First-principles data

crystal; space group; case; method; remark; result
ScO2 (scandium dioxide); C2/m; -1.5% uniaxial strain along [100]; PBEsol; without LO-TO splitting; highest optical phonon frequency at Γ 948 cm-1
W-Fe compound W5Fe; P4/mmm; -; HSE06; -; frequency of the lowest Γ-point optical mode (negative values denote imaginary frequencies) 86.65 cm-1
GaVO4 (gallium vanadate); F-43m; -; HSE06; without LO-TO splitting; highest optical phonon frequency at Γ 1069 cm-1
Hg3Zn2S4Te; R3m; -; r²SCAN+rVV10; -; calculated bandgap 0.00 eV
Na2MgZnAs2; P-4m2; -; PBEsol; -; Debye characteristic temperature from elastic data 298.2 K
K2MoOF5; I4mm; -; optB88-vdW; -; volume 15.8 A^3/atom
Si5CGe4; R3m; -3% uniaxial strain along [0001], other dimensions held; PBEsol; -; frequency of the lowest Γ-point optical mode (negative values denote imaginary frequencies) 55.61 cm-1
lutetium oxide (LuO3); Cmcm; -2% biaxial strain in the (001) plane; HSE06; -; "electronic density of states near the Fermi level (within about 0.2 eV) 0.341 states/eV per atom; strain energy per atom 5.176 meV/atom; ⟨σ_∥⟩ (tension positive) -3.619 GPa"